Computed values

Gold in an interstitial position (Au_i) in zinc-blende InP [F-43m, #216] was studied in r2SCAN+rVV10 with HSE06 band edges (remark: a lower state may be missing), where its highest stable charge equals 1 e and its lowest stable charge equals 0.00 e.
Molybdenum incorporated on the zirconium sublattice (MoZr) in t-ZrO2 was studied in DFT-HSE06, where its highest stable charge equals 2 e and its lowest stable charge equals -2 e.
Zirconium incorporated on the gallium sublattice (ZrGa) in wurtzite GaN was studied in r2SCAN with HSE06 band edges (remark: a further charge may be stable; this method missed its lab check), where its highest stable charge equals 1 e and its lowest stable charge equals 0.00 e.
A bismuth substitutional (BiC) in cubic diamond (C) was studied in DD-RSH-CAM (remark: this method missed its lab check), where its highest stable charge equals 1 e and its lowest stable charge equals -1 e.
Within DD-RSH-CAM, carbon incorporated on the strontium sublattice (CSr) in tausonite (SrTiO3) (remark: a further charge may be stable) is found to have a highest stable charge of 2 e and a lowest stable charge of 0.00 e.
Within DFT-HSE06, sodium incorporated on the titanium sublattice (NaTi) in rutile TiO2 is found to have a highest stable charge of 1 e and a lowest stable charge of -3 e.
Within r2SCAN+rVV10 with HSE06 band edges, H on As's site in In3AlAs4 [P-43m] (an ordered alloy) is found to have a highest stable charge of 2 e and a lowest stable charge of 0.00 e.
Tungsten in an interstitial position (W_i) in hexagonal BN was studied in DFT-HSE06 (remark: a lower state may be missing; a charge may not be stable; this method missed its lab check), where its highest stable charge equals 3 e.
Hydrogen in an interstitial position (H_i) in B4 ZnO was studied in DFT-HSE06, where its highest stable charge equals 1 e and its lowest stable charge equals 0.00 e.
Iron in an interstitial position (Fe_i) in zinc-blende GeSi was studied in DFT-HSE06 (remark: a lower state may be missing; this method missed its lab check), where its highest stable charge equals 1 e and its lowest stable charge equals 0.00 e.
Within DD-RSH-CAM, aluminum incorporated on the zinc sublattice (AlZn) in ordered inverse spinel Zn2SnO4 [P4122, #91] (4a site, CN = 6 (O), d_avg = 2.13 Å) (remark: a further charge may be stable; this method missed its lab check) is found to have a highest stable charge of 1 e and a lowest stable charge of 0.00 e.
Molybdenum in an interstitial position (Mo_i) in 3C-SiC was studied in r2SCAN with HSE06 band edges (remark: a lower state may be missing; a further charge may be stable; a charge may not be stable), where its highest stable charge equals 4 e.
Within r2SCAN with HSE06 band edges, scandium incorporated on the germanium sublattice (ScGe) in GeSi3 [P-4m2, #115] (chemically ordered alloy) (remark: this method missed its lab check) is found to have a highest stable charge of 1 e and a lowest stable charge of -1 e.
Nb on Ge's site in diamond-cubic Ge [Fd-3m] was studied in DFT-HSE06 (remark: a further charge may be stable; this method missed its lab check), where its highest stable charge equals 1 e.
Hafnium incorporated on the gallium sublattice (HfGa) in zinc-blende GaAs was studied in DD-RSH-CAM (remark: this method missed its lab check), where its highest stable charge equals 1 e and its lowest stable charge equals 0.00 e.
Silver in an interstitial position (Ag_i) in α-Al2O3 [R-3c, #167] was studied in r2SCAN with HSE06 band edges (remark: a lower state may be missing; the guest may have taken a host atom's site; the carriers may be the host's own; a charge may not be stable), where its highest stable charge equals 4 e.